DFT results

compound & symmetry & theory & splitting of the top two valence bands [eV] \\
\hline
Tl3YBi2Se6 & C2/m & r2SCAN+rVV10 & 0.74 \\
C$_{22}$H$_{28}$MgN$_{2}$O$_{10}$ & P$\bar{1}$ & r2SCAN+rVV10 & 0.02 \\
Ho(OH)3 & P63/m & r2SCAN meta-GGA & 0.68 \\
Cs$_{3}$PbCd$_{2}$Cl$_{9}$ & P$\bar{3}$m1 & r2SCAN+rVV10 & 1.17 \\
LiAgAt$_{2}$ & P3m1 & r2SCAN+rVV10 & 0.00 \\
Ga2O3 & Pbcn & r2SCAN meta-GGA & 0.00 \\
Cs$_{2}$Sm$_{2}$ZrS$_{6}$ & C2/m & r2SCAN+rVV10 & 0.00 \\
SrMgSn(PO$_{4}$)$_{2}$ & P$\bar{1}$ & r2SCAN meta-GGA & 0.25 \\
CsMgAcF6 & Imma & r2SCAN meta-GGA & 0.00 \\
CuInHfSe3 & Cmcm & r2SCAN meta-GGA & 0.00 \\
C$_{11}$H$_{14}$N$_{2}$O$_{4}$ & P2$_{1}$ & r2SCAN+rVV10 & 0.00 \\
RbTcF$_{8}$ & P4/nmm & r2SCAN meta-GGA & 0.00 \\
BaAgP & Cmcm & r2SCAN+rVV10 & 1.12 \\
copper(I) sulfate & C2/c & r2SCAN meta-GGA & 0.18 \\
K$_{3}$NaW$_{2}$O$_{8}$ & C2/c & r2SCAN meta-GGA & 0.00 \\
C$_{10}$H$_{28}$Cl$_{4}$P$_{4}$Si & P$\bar{1}$ & r2SCAN+rVV10 & 0.05 \\